{"formula": "rhombohedral ordered Sn0.5Ge0.5S", "sg": "No. 160", "xc": "r2SCAN", "mean atomic volume [Å³ per atom]": 28}